Calculated properties

Calculations on Ir5/W(110) (unreacted with the surface) with PBEsol (remark: the same calculation in r2SCAN+rVV10 missed its lab check) yield an energy of the heaped or upright form less the flat-lying form of 3.27 eV. Calculations on Cu4/Ir(111) (unreacted with the surface) with r2SCAN+rVV10 (remark: this method missed its lab check) yield an energy of the heaped or upright form less the flat-lying form of 0.87 eV. With rev-vdW-DF2, we obtain for Ir_2/MgO(100) (clean surface) (unreacted with the surface) (remark: the same calculation in r2SCAN+rVV10 missed its lab check) an energy of the heaped or upright form less the flat-lying form of -0.14 eV. Calculations on an adsorbed aluminum cluster of 3 atoms on the clean Ta-terminated θ-TaN(0001) surface (unreacted with the surface) with PBEsol (remark: the same calculation in r2SCAN+rVV10 missed its lab check) yield an energy of the heaped or upright form less the flat-lying form of 2.56 eV. With RPBE, we obtain for Ti4/Cu(111) (unreacted with the surface) (remark: the same calculation in r2SCAN+rVV10 missed its lab check) an energy of the heaped or upright form less the flat-lying form of 0.48 eV. With r2SCAN+rVV10, we obtain for Al3 adsorbed on single-layer 1T-PtSe₂ (unreacted with the surface) (remark: this method missed its lab check; rests on an intact structure that is metastable against reacting with the surface; the flat form isn't level) an energy of the heaped or upright form less the flat-lying form of -0.05 eV. With rev-vdW-DF2, we obtain for a 4-atom Pt cluster on the bare α-Al₂O₃(0001) surface (unreacted with the surface) (remark: the same calculation in r2SCAN+rVV10 missed its lab check; the flat form isn't level) an energy of the heaped or upright form less the flat-lying form of 0.56 eV. Calculations on Ti 4-atom cluster on α-cristobalite SiO₂(101) with 4.9 F per square nanometre (unreacted with the surface) with r2SCAN+rVV10 (remark: this method missed its lab check; may include a change of the surface itself; rests on an intact structure that is metastable against reacting with the surface; its magnetic state differs between methods; the flat form isn't level) yield an energy of the heaped or upright form less the flat-lying form of 0.16 eV. Calculations on a 6-atom Cu cluster on hydroxylated monoclinic HfO2(-111), with 2.3 terminal OH and 2.3 bridging OH per nm² (unreacted with the surface) with rev-vdW-DF2 (remark: the same calculation in r2SCAN+rVV10 missed its lab check) yield an energy of the heaped or upright form less the flat-lying form of -0.05 eV. Calculations on Al_3 cluster on monolayer MoS₂ (unreacted with the surface) with r2SCAN+rVV10 (remark: this method missed its lab check; the heaped form may be barely stable, or a saddle) yield an energy of the heaped or upright form less the flat-lying form of 0.28 eV. With RPBE, we obtain for a 3-atom In cluster on Ru(0001), with a full layer of H in fcc hollows (unreacted with the surface) (remark: the same calculation in r2SCAN+rVV10 missed its lab check) an energy of the heaped or upright form less the flat-lying form of 0.54 eV. Calculations on Mo_3/AlN(101̄0) (clean surface) (unreacted with the surface) with rev-vdW-DF2 (remark: the same calculation in r2SCAN+rVV10 missed its lab check) yield an energy of the heaped or upright form less the flat-lying form of 1.23 eV. Calculations on a 3-atom Mo cluster on monolayer MoSe2 (unreacted with the surface) with PBEsol (remark: the same calculation in r2SCAN+rVV10 missed its lab check; rests on an intact structure that is metastable against reacting with the surface; the flat form isn't level) yield an energy of the heaped or upright form less the flat-lying form of 0.14 eV. With rev-vdW-DF2, we obtain for a 4-atom Cu cluster adsorbed on H-passivated Ge(100)-2×1, one H bonded to every dimer atom (unreacted with the surface) (remark: the same calculation in r2SCAN+rVV10 missed its lab check; may include a change of the surface itself; an atom lies within the surface; rests on an intact structure that is metastable against reacting with the surface; the flat form isn't level) an energy of the heaped or upright form less the flat-lying form of 0.19 eV. Calculations on Ag_3 on TiN(111):NH, with NH in all sites of the next N layer (unreacted with the surface) with PBEsol (remark: the same calculation in r2SCAN+rVV10 missed its lab check; an idealized termination) yield an energy of the heaped or upright form less the flat-lying form of -0.42 eV. Calculations on Ru_3 on graphene (unreacted with the surface) with r2SCAN+rVV10 (remark: this method missed its lab check; the flat form isn't level) yield an energy of the heaped or upright form less the flat-lying form of -0.27 eV. With HSE06+D3(BJ)//r2SCAN+rVV10, we obtain for Cu_2 on β-Si₃N₄(101̄0) (4.5 NH₂ nm⁻² and 4.5 NH nm⁻²) (unreacted with the surface) (remark: the same calculation in r2SCAN+rVV10 missed its lab check; may include a change of the surface itself; an atom lies within the surface) an energy of the heaped or upright form less the flat-lying form of 0.08 eV. Calculations on cluster of 6 Mo atoms on Mo(110) (unreacted with the surface) with r2SCAN+rVV10 (remark: this method missed its lab check) yield an energy of the heaped or upright form less the flat-lying form of 2.00 eV. Calculations on Ru_5/RuO₂(110) (clean surface) (unreacted with the surface) with RPBE (remark: the same calculation in r2SCAN+rVV10 missed its lab check; the slab's magnetism may be an artefact) yield an energy of the heaped or upright form less the flat-lying form of -1.09 eV. Calculations on Al_3/GaN(101̄0) (clean surface) (unreacted with the surface) with r2SCAN+rVV10 (remark: this method missed its lab check; the program warned about an electronic state) yield an energy of the heaped or upright form less the flat-lying form of 1.17 eV. With PBEsol, we obtain for a 2-atom Sn cluster on Ti(0001) (unreacted with the surface) (remark: the same calculation in r2SCAN+rVV10 missed its lab check; the program warned about an electronic state; the slab's magnetism may be an artefact) an energy of the heaped or upright form less the flat-lying form of 2.72 eV. Calculations on Mo_4 on tetragonal W₂N (β-Mo₂N type), clean (001) surface (unreacted with the surface) with PBEsol (remark: the same calculation in r2SCAN+rVV10 missed its lab check; rests on an intact structure that is metastable against reacting with the surface; the surface is metastable, as it has a lower form) yield an energy of the heaped or upright form less the flat-lying form of 1.75 eV. Calculations on Ag_5/TiC(100) (clean surface) (unreacted with the surface) with r2SCAN+rVV10 (remark: this method missed its lab check) yield an energy of the heaped or upright form less the flat-lying form of -0.14 eV. Calculations on Ti_2 cluster on monolayer WSe₂ (unreacted with the surface) with r2SCAN+rVV10 (remark: this method missed its lab check) yield an energy of the heaped or upright form less the flat-lying form of 0.76 eV.